| Crystal | Symmetry | System | Functional | Mean outward relaxation of the nearest neighbours around the defect [Å] | Greatest distance moved by any host atom [Å] |
|---|---|---|---|---|---|
| YSc2AlN4 | P2 | neutral Al on the Y site (site 2 of 2), 32-atom simulation cell | GGA-PBE | -0.119 | 0.647 |
| Ta2W2MoN5 | P3m1 | neutral N monovacancy (site 4 of 5), 40-atom simulation cell | GGA-PBEsol | -0.009 | 0.117 |
| ScInO3 | R3c | neutral O monovacancy, 40-atom simulation cell | GGA-PBEsol | -0.053 | 0.479 |
| AuAsO4 | C2/c | neutral Au vacancy, 36-atom cell | GGA-PBE | -0.165 | 0.535 |
| AlGaO3 | R3c | neutral Ga on the Al site, 40-atom simulation cell | r²SCAN | 0.049 | 0.060 |
| Cd3ZnS4 | P-42m | neutral Cd monovacancy (site 2 of 2), biaxially strained by -0.5% in the (001) plane, cell of 32 atoms | GGA-PBEsol | -0.143 | 0.165 |
| SiO2 | P6322 | neutral O monovacancy (site 1 of 2), 36-atom simulation cell | GGA-PBE | -0.316 | 0.636 |
| RuO2 | P42/mnm | neutral Ru monovacancy, biaxially strained by +1% in the (001) plane, cell of 24 atoms | GGA-PBEsol | 0.197 | 0.232 |
| InLiO | P4/mmm | neutral In on the Li site, 24-atom simulation cell | GGA-PBEsol | 0.021 | 0.085 |
| Ga2AlN3 | P3m1 | neutral N monovacancy (site 4 of 6), 48-atom simulation cell | GGA-PBEsol | -0.025 | 0.088 |
| tetragonal BaTiO3 | - | neutral Ba monovacancy, biaxially strained by -1% in the (001) plane, cell of 40 atoms | GGA-PBE | 0.046 | 0.074 |
| KLaTi2O6 | Amm2 | neutral Ti monovacancy, 30-atom simulation cell | GGA-PBE | 0.147 | 0.386 |
| hexagonal HfB2 | - | neutral Hf monovacancy, 24-atom simulation cell | r²SCAN | -0.006 | 0.019 |
| NaFeO2 | C2/m | neutral Fe monovacancy, 32-atom simulation cell | GGA-PBEsol | 0.230 | 0.344 |
| InGaP2 | P3m1 | neutral In monovacancy (site 1 of 2), 32-atom simulation cell | LDA | -0.292 | 0.346 |
| Pb2ZrTiO6 | Pmm2 | neutral O vacancy (next to 2 Zr), 30-atom cell | GGA-PBEsol | 0.024 | 0.156 |
| SnSi5Ge5C | Pm | neutral C on the Ge site (site 1 of 5), 24-atom simulation cell | GGA-PBEsol | -0.277 | 0.436 |
| α-Si3N4 | - | neutral Si on the N site (site 4 of 4), 28-atom simulation cell | GGA-PBEsol | 0.214 | 0.279 |
| Ni4SiGe3 | Pm | neutral Ni monovacancy (site 4 of 4), 32-atom simulation cell | GGA-PBEsol | -0.041 | 0.176 |
| HfZrSe4 | P-3m1 | neutral Hf monovacancy, 24-atom simulation cell | PBE+D3(BJ) | -0.042 | 0.064 |
| smithsonite (ZnCO3) | R-3c | neutral Zn-on-C antisite, 40-atom cell | GGA-PBEsol | 0.472 | 0.472 |
| CuTe2 | Pa-3 | neutral Cu on the Te site, 24-atom simulation cell | GGA-PBE | 0.056 | 1.005 |
| Ge2Si | P3m1 | neutral Si vacancy (site 2 of 2), 24-atom cell | r²SCAN | -0.089 | 0.343 |
| YRh2 | Fd-3m | neutral Rh vacancy, 24-atom cell | GGA-PBEsol | -0.004 | 0.027 |